First-principles data

With r2SCAN molecular dynamics, we obtain for the recoil ejection of HfCl from the surface of chlorinated monoclinic HfO2(-111), with 2.3 terminal Cl and 6.9 bridging Cl per nm² (kick along the outward normal to the group HfCl as a whole with ligands that it shared with its neighbours, which has 4 Hf-O, 2 Hf-Cl and 2 Cl-Hf bonds to the surface and whose Hf lies 2.16 Å below the highest atom, 1.31 nm² cell at 0 K) (remark: not checked against measurements; may be off, as the trajectory didn't conserve energy well) an estimated final outward KE of escaped HfCl2O following a recoil of 22.87 eV of 1.24 eV.